According to LDA, Cd1 K2 O4 Zr1 [I4̄, no. 82] has a mean atomic volume of 17.5 Å³/atom.

At the vdW-DF-C09 level, ordered HfS₀.₆SeTe₀.₄ [P3m1, no. 156] (remark: doubtful: it includes the strain energy of another functional's geometry) shows a ΔEf of -1.42 eV per atom.

According to PBEsol, Ba3CaTa2O9 [P-3m1] (+4.5% shear strain between [1-100] and [11-20]) has a lowest zone-center optical phonon frequency (negative if imaginary) of -59.19 cm⁻¹, an average high-frequency dielectric constant of 4.627 and a long-wavelength refractive index n∞ averaged over polarisation directions of 2.151.

At the PET-MAD-S 1.6 (machine-learned potential) level, ordered In₀.₂Ga₀.₈As₀.₈P₀.₂ [Imm2, no. 44] shows a polycrystalline shear modulus in the Voigt-Reuss-Hill approximation of 38.55 GPa, a Young's modulus E in the Hill approximation of 96.19 GPa, a Hill-averaged Poisson ratio of 0.247, an empirical Vickers hardness estimate of 5.822 GPa, a polycrystalline longitudinal elastic wave velocity vl of 4.722 km s⁻¹ and a polycrystalline shear wave velocity of 2.735 km s⁻¹.